Crystal & Symmetry & System & Theory & Remark & A_iso(¹⁷⁷Hf) [MHz] & ¹⁷⁷Hf dipolar HFC A_dip (A∥ = A_iso + 2A_dip) [MHz] \\
\hline
HfO2 & Pca21 & Sc on Hf's site next to Si on Hf's site, charge 0, spin 1/2, about C1 symmetry, nucleus: Hf with 7 O at 2.01 to 2.65 Å, 2.65 Å from the atom with the most spin, mean of 2 alike & PBEsol on HSE06 geometries & a lower, rearranged state exists; the electron may be partly the host's own; the isotropic part lacks core polarization & -6.64 & 0.17 \\